Computed values

When monoclinic CuLuPbS3 (No. 11) is calculated with r2SCAN+rVV10, the net magnetic moment is 0.00 μB/atom.
We ran DFT-PBEsol on orthorhombic Zn5Ca3Ge (No. 46) and found that its net magnetic moment is 0.00 μB/atom.
When hexagonal RbTe (No. 189) is calculated with DFT-PBE, the net magnetic moment is 0.00 μB/atom.
When tetragonal barium cyanamide is calculated with DFT-r2SCAN, the net magnetic moment is 0.00 μB/atom.
When tetragonal rubidium auride (RbAu) (No. 109) is calculated with DFT-PBE, the net magnetic moment is 0.00 μB/atom.
When CuGe4P3 (P2221) is calculated with DFT-r2SCAN, the net magnetic moment is 0.00 μB/atom.
When hexagonal Bi2CoY6 (No. 189) is calculated with DFT-r2SCAN, the net magnetic moment is 0.39 μB/atom.
We ran DFT-r2SCAN on tetragonal Zn2Sr (No. 139) and found that its net magnetic moment is 0.00 μB/atom.
When tetragonal Ru2FeO6 (No. 136) is calculated with DFT-r2SCAN, the net magnetic moment is 0.00 μB/atom.
We ran DFT-r2SCAN on tetragonal AuNa3O3 (No. 136) and found that its net magnetic moment is 0.00 μB/atom.
We ran DFT-r2SCAN on monoclinic Bi2CoLa6 (No. 14) and found that its net magnetic moment is 0.33 μB/atom.
When K2Mg(CO3)2 (P-3m1) is calculated with r2SCAN+rVV10, the net magnetic moment is 0.00 μB/atom.
We ran r2SCAN+rVV10 on cubic Rb2GeBr6 (No. 225) and found that its net magnetic moment is 0.00 μB/atom.
When Mo2CdAs2 (R-3) is calculated with r2SCAN+rVV10, the net magnetic moment is 0.00 μB/atom.
When orthorhombic Al3Rh2La (No. 63) is calculated with DFT-r2SCAN, the net magnetic moment is 0.00 μB/atom.
We ran r2SCANh on tetragonal CoEu2Si2O7 (No. 113) and found that its net magnetic moment is 0.92 μB/atom.